Calculated properties

When AlCu2InO4 (space group P-31m) is calculated with DFT (PBE), the mean atomic volume is 12 Å3/atom.

When Ag3Bi2 (space group P-3m1) is calculated with PET-OMAD-S (machine-learned potential), the formation energy from the elements is 0.1 eV per atom.